First-principles data

reaction I2* → 2 I* on Al-terminated θ-CuAl2(001) by harmonic transition-state theory on optB88-vdW//rev-vdW-DF2 (remark: the same calculation in rev-vdW-DF2 missed its lab check on barriers; the path may rise further; only an estimate, as no saddle converged; a reactant or product has no intact minimum) → log10(k<sub>rev</sub>/s⁻¹) at 300 °C, per site at unit coverages -3.1